Simulation summary

Q: What does r2SCAN+rVV10 on r2SCAN geometries give for the recoil ejection of HfCl from the surface of a-HfO₂, initially bare, with O swapped for 2 Cl at 0.8 nm⁻² (outward kick normal to the surface on all of HfCl including shared ligands, 5 Hf-O and 1 Cl-Hf bonds to the surface, Hf 1.50 Å below the highest atom, A = 1.19 nm², T = 0 K) (remark: not checked against measurements; a learned potential made the glass)?
A: The frozen-atom removal energy (to take neutral HfCl far away with every atom frozen) is 20.94 eV.